First-principles data

r2SCAN meta-GGA gives orthorhombic TaNbMn2Fe2 in Pmma (2 + 2 superlattice) an average bond length from Ta to its 16 closest atoms of 2.817 Å.